Calculations on the dissociation of PFBr2⁻ into PBr2⁻ and F in the gas phase with ωB97M-V//ωB97X-D3(BJ) (remark: not checked against measurements) yield a dissociation energy at 0 K of 4.53 eV. Calculations on the gas-phase dissociation SiCl2(OH2)⁻ (in loosely held pieces) → SiCl(OH2)⁻ (as loosely held pieces) + Cl with ωB97M-V//ωB97X-D3(BJ) (remark: not checked against measurements) yield a dissociation energy at 0 K of 4.53 eV. With ωB97M-V//ωB97X-D3(BJ), we obtain for the gas-phase dissociation SiEtCl⁺ → SiEt⁺ + Cl (remark: not checked against measurements) a dissociation energy at 0 K of 2.84 eV. Calculations on the gas-phase dissociation HfCp2(OMe)2⁺ → HfCp(OMe)2⁺ + Cp with ωB97M-V//ωB97X-D3(BJ) (remark: not checked against measurements) yield a dissociation energy at 0 K of 1.69 eV. Calculations on the gas-phase dissociation RuCp(SiH3)(CO)2⁺ → RuCp(CO)2⁺ + SiH3 with ωB97M-V//ωB97X-D3(BJ) (remark: not checked against measurements) yield a dissociation energy at 0 K of 2.15 eV. Calculations on the gas-phase dissociation nHexNH2⁺ → CH3CH2CH2CH2CH2CH2 + NH2⁺ (parent molecule: hexylamine) with ωB97M-V//ωB97X-D3(BJ) (remark: not checked against measurements) yield a dissociation energy at 0 K of 6.22 eV. Calculations on the gas-phase dissociation C6H5Cl⁺ → Ph + Cl⁺ (parent molecule: chlorobenzene) with ωB97M-V//ωB97X-D3(BJ) (remark: not checked against measurements) yield a dissociation energy at 0 K of 8.30 eV. Calculations on the gas-phase dissociation Co(CO)(NO)(PF3)⁺ → Co(CO)(PF3) + NO⁺ with ωB97M-V//ωB97X-D3(BJ) (remark: not checked against measurements; the double hybrid and the other functionals disagree; spin-contaminated) yield a dissociation energy at 0 K of 3.72 eV. Calculations on the dissociation of gaseous MoCl(OH)⁺ into Mo(OH) and Cl⁺ with ωB97M-V//ωB97X-D3(BJ) (remark: not checked against measurements) yield a dissociation energy at 0 K of 9.35 eV. Calculations on loss of H⁻ from gaseous NbH2⁻ to give NbH with ωB97M-V//ωB97X-D3(BJ) (remark: not checked against measurements) yield a dissociation energy at 0 K of 2.93 eV. Calculations on the gas-phase dissociation CF3CF2CHF2⁻ (much stretched) → C2F5 + CHF2⁻ (parent molecule: 1,1,1,2,2,3,3-heptafluoropropane) with ωB97M-V//ωB97X-D3(BJ) (remark: not checked against measurements; the ion is at best metastable) yield a dissociation energy at 0 K of 2.99 eV. Calculations on loss of F⁻ from gaseous C5F10O⁻ to give CF3C(O)C(CF3)2 (parent molecule: perfluoro(3-methyl-2-butanone)) with ωB97M-V//ωB97X-D3(BJ) (remark: not checked against measurements) yield a dissociation energy at 0 K of 2.64 eV. With ωB97M-V//ωB97X-D3(BJ), we obtain for the gas-phase dissociation TaO(OH)3⁺ → TaO(OH)2⁺ + OH (remark: not checked against measurements) a dissociation energy at 0 K of 3.24 eV. Calculations on the breakup of free NbO(NH2)2⁺ into the NH2⁺ fragment ion and its neutral partner NbO(NH2) with ωB97M-V//ωB97X-D3(BJ) (remark: not checked against measurements) yield a dissociation energy at 0 K of 8.60 eV. With ωB97M-V//ωB97X-D3(BJ), we obtain for the neutral loss of SnCl from rearranged gaseous SnOCl⁺ yielding O⁺ (remark: not checked against measurements) a dissociation energy at 0 K of 8.50 eV. With ωB97M-V//ωB97X-D3(BJ), we obtain for bond scission of RhF⁺ in vacuum leading to separated Rh⁺ and F (remark: not checked against measurements; an atom's spin-orbit lowering may be too small) a dissociation energy at 0 K of 2.17 eV. Calculations on the gas-phase dissociation AsH2(OiPr)⁺ → AsH2⁺ + OiPr with ωB97M-V//ωB97X-D3(BJ) (remark: not checked against measurements; the ion is at best metastable) yield a dissociation energy at 0 K of 3.24 eV. Calculations on loss of Cl⁻ from gaseous SbCl2(SH)⁻ to give SbCl(SH) with ωB97M-V//ωB97X-D3(BJ) (remark: not checked against measurements) yield a dissociation energy at 0 K of 1.65 eV. With ωB97M-V//ωB97X-D3(BJ), we obtain for the dissociation of gaseous ZnHF⁺ into ZnF and H⁺ (remark: not checked against measurements) a dissociation energy at 0 K of 4.68 eV. Calculations on the dissociation of gaseous RhO(OH)2⁺ into Rh(OH)2 and O⁺ with ωB97M-V//ωB97X-D3(BJ) (remark: not checked against measurements; a ground state's spin is unsure) yield a dissociation energy at 0 K of 7.12 eV. With ωB97M-V//ωB97X-D3(BJ), we obtain for the gas-phase dissociation NsBu2⁺ (rearranged) → CH3CH2CH(CH3)N + CH3CHCH2CH3⁺ (parent molecule: di-sec-butylaminyl radical) (remark: not checked against measurements) a dissociation energy at 0 K of 5.76 eV. With ωB97M-V//ωB97X-D3(BJ), we obtain for the unimolecular decomposition of isolated TeI⁺ to Te and I⁺ (remark: not checked against measurements) a dissociation energy at 0 K of 3.54 eV. With ωB97M-V//ωB97X-D3(BJ), we obtain for the gas-phase dissociation SiMe3(NCO)⁻ → SiMe3 + NCO⁻ (remark: not checked against measurements; the ion is at best metastable; a dipole-bound anion wouldn't show in this basis) a dissociation energy at 0 K of 1.29 eV. Calculations on the dissociation of PtBr2(CO)⁻ into PtBr(CO)⁻ and Br in the gas phase with ωB97M-V//ωB97X-D3(BJ) (remark: not checked against measurements) yield a dissociation energy at 0 K of 1.81 eV. With ωB97M-V//ωB97X-D3(BJ), we obtain for the gas-phase dissociation AlCl2(OMe)⁺ → AlCl(OMe)⁺ + Cl (remark: not checked against measurements) a dissociation energy at 0 K of 2.05 eV. Calculations on the gas-phase dissociation PMe2Ph⁺ → PMe2⁺ + Ph with ωB97M-V//ωB97X-D3(BJ) (remark: not checked against measurements) yield a dissociation energy at 0 K of 3.92 eV. Calculations on loss of Br⁻ from gaseous CoCl2Br⁻ to give CoCl2 with ωB97M-V//ωB97X-D3(BJ) (remark: not checked against measurements) yield a dissociation energy at 0 K of 2.38 eV. With ωB97M-V//ωB97X-D3(BJ), we obtain for loss of I⁻ from gaseous SnH3I⁻ to give SnH3 (remark: not checked against measurements) a dissociation energy at 0 K of 0.68 eV. With ωB97M-V//ωB97X-D3(BJ), we obtain for the gas-phase dissociation AsCl2(OtBu)⁺ → AsCl(OtBu)⁺ + Cl (remark: not checked against measurements; the ion is at best metastable) a dissociation energy at 0 K of 1.18 eV. With ωB97M-V//ωB97X-D3(BJ), we obtain for the breakup of free B(NH2)3⁺ into the NH2⁺ fragment ion and its neutral partner B(NH2)2 (remark: not checked against measurements) a dissociation energy at 0 K of 7.55 eV. Calculations on the gas-phase dissociation Fe(OH)(Me-amd)⁻ (rearranged) → Fe(OH) + Me-amd⁻ (Me-amd: N,N'-dimethylacetamidinato) with ωB97M-V//ωB97X-D3(BJ) (remark: not checked against measurements; a ground state's spin is unsure) yield a dissociation energy at 0 K of 2.73 eV. With ωB97M-V//ωB97X-D3(BJ), we obtain for the gas-phase dissociation As(OMe)3⁺ → As(OMe)2⁺ + OCH3 (remark: not checked against measurements) a dissociation energy at 0 K of 1.17 eV.